* Ti3NbCo4Cu2 (Amm2, #38): PET-OMat-S (machine-learned potential) mean atomic volume 14 Å^3/atom
* Li2SiGe3As6 (P1): HSE06 ΔE_mix vs. Imm2 LiGe2As3 and Imm2 LiSi2As3 0.013 meV atom⁻¹